At the rev-vdW-DF2//r²SCAN+rVV10 level, the reaction AlH* + F* + H2(g) → AlH2* + HF(g) at a top Al atom (originally bonded to 6 F) on α-AlF3(01-12) at its sixfold site (1.92 nm² cell) (remark: not checked against measurements) shows a reaction energy for uptake of the ligand of 2.13 eV.